Computed values

Formula  Symmetry  System  Theory  Remark  Valence band maximum below the vacuum level [eV]
orthorhombic ordered Ge0.5Sn0.5S0.5Te0.5  #38  2D sheet, 1 layer  DFT-LDA  doubtful  4.6
zincblende Si0.5Ge0.5  -  (110) surface, 9.8 Å film, hydrogen-capped  revTPSS  -  4.6
alpha-LiAlO2  -  (11-20) surface, 5.7 Å film  DFT (PBEsol)  -  6.1
AgAsO2  C2  (001) surface, 6.3 Å film  HSE06@PBE  -  6.1